Computed values

CaPbF4 (space group P4/mmm); DFT-PBEsol; maximum zone-centre phonon frequency ω$_{max}$ of the modelled cell 364.9 cm⁻¹; alloy formation enthalpy from the Fm$\bar{3}$m parent compounds CaF$_2$ and PbF$_2$ 19.22 meV/atom
BaSr2CaO4 (space group Cmmm); hybrid DFT (HSE06); maximum zone-centre phonon frequency ω$_{max}$ of the modelled cell 440.7 cm⁻¹; alloy formation enthalpy from the Cmmm parent compounds BaSr$_3$O$_4$ and BaCa$_3$O$_4$ -2.503 meV/atom
NiCN$_2$ (space group P$\bar{6}$m2), 16 GPa; DFT (r2SCAN); maximum zone-centre phonon frequency ω$_{max}$ of the modelled cell 2269 cm⁻¹; highest spin magnetic moment among all atomic sites 1.469 μB
KBaGaO3 (space group C2/m); SevenNet-0 (machine-learned potential); maximum zone-centre phonon frequency ω$_{max}$ of the modelled cell 654.5 cm⁻¹
Ag2ZnSnS4 (space group I-42m); DFT (r2SCAN); maximum zone-centre phonon frequency ω$_{max}$ of the modelled cell 342.4 cm⁻¹
AlWSeS$_3$ (space group Amm2); DFT-PBEsol; maximum zone-centre phonon frequency ω$_{max}$ of the modelled cell 437.3 cm⁻¹
CsBaBr$_3$ (cesium barium bromide) (space group R$\bar{3}$c); hybrid DFT (HSE06); maximum zone-centre phonon frequency ω$_{max}$ of the modelled cell 138.7 cm⁻¹
ordered RbAuSe$_{0.5}$S$_{0.5}$ (space group Amm2); DFT (r2SCAN); maximum zone-centre phonon frequency ω$_{max}$ of the modelled cell 321.8 cm⁻¹; alloy formation enthalpy from the Cmcm parent compounds RbAuS and RbAuSe 2.087 meV/atom
Ga$_2$ZnSe$_3$S (space group Cm); DFT (r2SCAN); maximum zone-centre phonon frequency ω$_{max}$ of the modelled cell 324.8 cm⁻¹; alloy formation enthalpy from the I$\bar{4}$2m parent compounds ZnGa$_2$Se$_4$ and ZnGa$_2$S$_4$ 4.524 meV/atom
InAgSeS (space group I2$_1$2$_1$2$_1$); DFT (LDA); maximum zone-centre phonon frequency ω$_{max}$ of the modelled cell 308.8 cm⁻¹
SrCu2O3 (space group Cmmm), at 10 GPa; SevenNet-l3i5 (machine-learned potential); maximum zone-centre phonon frequency ω$_{max}$ of the modelled cell 638.9 cm⁻¹
AlGaTe$_3$ (aluminum gallium telluride) (space group Cc); SevenNet-0 (machine-learned potential); maximum zone-centre phonon frequency ω$_{max}$ of the modelled cell 297.7 cm⁻¹; alloy formation enthalpy from the Imm2 parent compounds Al$_2$Te$_3$ and Ga$_2$Te$_3$ -4.030 meV/atom
Bi7Sb (space group R3m); DFT (r2SCAN); maximum zone-centre phonon frequency ω$_{max}$ of the modelled cell 128.9 cm⁻¹; mixing enthalpy (reference states: Bi and Sb, both in space group R$\bar{3}$m) -0.109 meV/atom
Ba$_2$SbAsO$_6$ (space group Fm$\bar{3}$m); hybrid DFT (HSE06) (remark: doubtful: two programs disagree under PBEsol); maximum zone-centre phonon frequency ω$_{max}$ of the modelled cell 635.5 cm⁻¹
Ga2InNSbAs (space group Cm); PET-OMAD-S (machine-learned potential); maximum zone-centre phonon frequency ω$_{max}$ of the modelled cell 580.2 cm⁻¹; alloy formation enthalpy from the Imm2 parent compounds Ga$_2$InNSb$_2$ and Ga$_2$InNAs$_2$ 10.92 meV/atom
Cs2BaSrAsSb (space group Pmm2); DFT (r2SCAN); maximum zone-centre phonon frequency ω$_{max}$ of the modelled cell 136.0 cm⁻¹; alloy formation enthalpy from the P4mm parent compounds Cs$_2$Sr$_2$AsSb and Cs$_2$Ba$_2$AsSb 10.54 meV/atom